Formula & Case & Functional & Remark & Result \\
\hline
Ba-substituted Pbca HfO$_{2}$ (antipolar orthorhombic), Ba/(all cations) = 3.12%, compensating O vacancy site fraction = 1.56% & in-plane cell vectors of the polar phase's (111) plane scaled by 0% biaxial strain, own orientation of lowest energy, one special quasi-random Hf$_{31}$BaO$_{63}$ cell & r²SCAN+rVV10 & - & effective coordination of Ba atoms 7.3; average length of bonds to Ba 2.617 Å; effective coordination of Hf atoms 6.7; average length of bonds to Hf 2.132 Å; effective coordination of O atoms 3.3; average length of bonds to O 2.131 Å \\
Hf$_{0.25}$Zr$_{0.75}$O$_{2}$:Ba (6.25 cat%) in the monoclinic P21/c phase with compensating V_O on 3.12% of sites & 0 GPa, Zr$_{23}$Hf$_{7}$Ba$_{2}$O$_{62}$ quasirandom supercell, single configuration & r²SCAN+rVV10 & - & effective coordination of Ba atoms 5.9; average length of bonds to Ba 2.573 Å; effective coordination of Zr atoms 6.5; average length of bonds to Zr 2.136 Å; effective coordination of Hf atoms 6.7; average length of bonds to Hf 2.130 Å \\
t-phase HfO$_{2}$ (P42/nmc) with 6.25% Ba (cation-site basis) and 3.12% compensating O vacancies (O-site basis) & in-plane cell vectors of the polar phase's (001) plane scaled by +2% biaxial strain, own orientation of lowest energy, one special quasi-random Hf$_{30}$Ba$_{2}$O$_{62}$ cell & r²SCAN+rVV10 & the tetragonal cell is distorted, and is tetragonal only on average & effective coordination of Ba atoms 7.4; average length of bonds to Ba 2.638 Å; effective coordination of Hf atoms 6.3; average length of bonds to Hf 2.128 Å; effective coordination of O atoms 3.1; average length of bonds to O 2.134 Å \\
Ba-substituted Pbca ZrO$_{2}$ (antipolar orthorhombic), Ba/(all cations) = 3.12%, compensating O vacancy site fraction = 1.56% & in-plane cell vectors of the polar phase's (001) plane scaled by -1% biaxial strain, own orientation of lowest energy, one special quasi-random Zr$_{31}$BaO$_{63}$ cell & r²SCAN+rVV10 & - & effective coordination of Ba atoms 7.1; average length of bonds to Ba 2.610 Å; effective coordination of Zr atoms 6.7; average length of bonds to Zr 2.140 Å; effective coordination of O atoms 3.3; average length of bonds to O 2.139 Å \\
Ba-substituted perovskite SrTiO$_{3}$ (4 Ba on Sr sites per 8 formula units) & one quasi-random cell, (001) film clamped to the lattice of SrMoO3, space group Cc & r²SCAN+rVV10 & not checked against measurements; for one orientation of the dopants & Ba-site ECoN 11.9; greatest distance of any Ba atom from its ideal site 0.08 Å; mean Ti–X distance (X = bonded atom) 1.955 Å; minimum bond length around Ti 1.870 Å; Ti-site ECoN 5.6; greatest distance of any Ti atom from its ideal site 0.16 Å \\
polar o-Hf$_{0.5}$Zr$_{0.5}$O$_{2}$ with 6.25% of the cations replaced by Ba and 3.12% of the O sites left vacant as compensation & (001) growth plane, +2% biaxial strain, disorder represented by a single quasi-random Hf$_{15}$Zr$_{15}$Ba$_{2}$O$_{62}$ supercell & r²SCAN+rVV10 & - & effective coordination of Ba atoms 6.9; average length of bonds to Ba 2.629 Å; effective coordination of Hf atoms 6.4; average length of bonds to Hf 2.136 Å; effective coordination of Zr atoms 6.2; average length of bonds to Zr 2.145 Å \\
tetragonal (P42/nmc) ZrO2 with Ba on 9.38% of the cation sites and compensating vacancies on 4.69% of the O sites & stress-free, one quasi-random Zr29Ba3O61 cell & r²SCAN+rVV10 & the tetragonal cell is distorted, and is tetragonal only on average & effective coordination of Ba atoms 7.3; average length of bonds to Ba 2.607 Å; effective coordination of Zr atoms 6.6; average length of bonds to Zr 2.150 Å; effective coordination of O atoms 3.3; average length of bonds to O 2.157 Å \\
polar o-Hf$_{0.5}$Zr$_{0.5}$O$_{2}$ with 3.12% of the cations replaced by Ba and 1.56% of the O sites left vacant as compensation & (001) growth plane, 0% biaxial strain, disorder represented by a single quasi-random Zr$_{16}$Hf$_{15}$BaO$_{63}$ supercell & r²SCAN+rVV10 & - & effective coordination of Ba atoms 7.0; average length of bonds to Ba 2.596 Å; effective coordination of Hf atoms 6.7; average length of bonds to Hf 2.129 Å; effective coordination of Zr atoms 6.6; average length of bonds to Zr 2.144 Å \\
Ba-substituted perovskite SrTiO$_{3}$ (4 Ba on Sr sites per 8 formula units) & one quasi-random cell, (111) film at +2% biaxial strain, space group Cc & r²SCAN+rVV10 & not checked against measurements; for one orientation of the dopants & Ba-site ECoN 11.8; greatest distance of any Ba atom from its ideal site 0.11 Å; mean Ti–X distance (X = bonded atom) 1.949 Å; minimum bond length around Ti 1.861 Å; Ti-site ECoN 5.2; greatest distance of any Ti atom from its ideal site 0.21 Å \\
superlattice of alternating (111) layers of perovskite SrTiO$_{3}$ and BaZrO$_{3}$ & 3 and 1 cation planes in turn, stress-free, space group R3 & r²SCAN+rVV10 & not checked against measurements & Ba-site ECoN 11.8; greatest distance of any Ba atom from its ideal site 0.02 Å; mean Ti–X distance (X = bonded atom) 1.963 Å; minimum bond length around Ti 1.928 Å; Ti-site ECoN 6; greatest distance of any Ti atom from its ideal site 0.09 Å \\
antipolar orthorhombic (Pbca) ZrO2 with Ba on 3.12% of the cation sites and compensating vacancies on 1.56% of the O sites & stress-free, one quasi-random Zr31BaO63 cell & r²SCAN+rVV10 & - & effective coordination of Ba atoms 7.1; average length of bonds to Ba 2.616 Å; effective coordination of Zr atoms 6.7; average length of bonds to Zr 2.145 Å; effective coordination of O atoms 3.3; average length of bonds to O 2.144 Å \\
rutile cell of 8 TiO$_{2}$ formula units with 2 Ti replaced with Ba and 2 O atoms removed & relaxed to zero stress, lowest-energy configuration sampled, SG C2 & r²SCAN+rVV10 & not checked against measurements; the rutile cell is probably only metastable; the rutile cell is partly reconstructed; functionals give different space groups; the structure is a saddle, not a minimum & Ba-site ECoN 7.5; greatest distance of any Ba atom from its ideal site 0.75 Å; greatest distance of any O atom from its ideal site 1.03 Å \\
(Ba, Ta) co-doped monoclinic Hf$_{0.5}$Zr$_{0.5}$O$_{2}$ (P21/c) with 6.25% Ba and 12.5% Ta on the cation sites & 0 GPa, Hf$_{13}$Zr$_{13}$Ta$_{4}$Ba$_{2}$O$_{64}$ quasirandom supercell, single configuration & r²SCAN+rVV10 & the monoclinic phase is strongly distorted & effective coordination of Ba atoms 7.3; average length of bonds to Ba 2.530 Å; effective coordination of O atoms 3.0; average length of bonds to O 2.110 Å \\
superlattice of alternating (001) layers of perovskite SrTiO$_{3}$ and BaZrO$_{3}$ & alternating 1 and 1 cation planes, zero stress, space group Pc & r²SCAN+rVV10 & not checked against measurements & Ba-site ECoN 10.8; greatest distance of any Ba atom from its ideal site 0.14 Å; mean Ti–X distance (X = bonded atom) 1.931 Å; minimum bond length around Ti 1.858 Å; Ti-site ECoN 4.9; greatest distance of any Ti atom from its ideal site 0.21 Å \\
t-phase ZrO$_{2}$ (P42/nmc) with 6.25% Ba (cation-site basis) and 3.12% compensating O vacancies (O-site basis) & in-plane cell vectors of the polar phase's (111) plane scaled by 0% biaxial strain, own orientation of lowest energy, one special quasi-random Zr$_{30}$Ba$_{2}$O$_{62}$ cell & r²SCAN+rVV10 & the tetragonal cell is distorted, and is tetragonal only on average & effective coordination of Ba atoms 8.1; average length of bonds to Ba 2.634 Å; effective coordination of Zr atoms 6.7; average length of bonds to Zr 2.153 Å; effective coordination of O atoms 3.3; average length of bonds to O 2.157 Å \\
BaTiO$_{3}$ perovskite (2 La_Ba + 1 Ba vacancy per 8 f.u.) & most stable ordering identified (Cm), optimized at zero stress & r²SCAN+rVV10 & not checked against measurements & Ba-site ECoN 11.9; greatest distance of any Ba atom from its ideal site 0.07 Å; mean Ti–X distance (X = bonded atom) 1.959 Å; minimum bond length around Ti 1.851 Å; Ti-site ECoN 5.6; greatest distance of any Ti atom from its ideal site 0.16 Å \\